First-principles data

r2SCAN, from the Fermi surface gives ThTe [P-6m2] a mean intraband plasma frequency of 1.46 eV.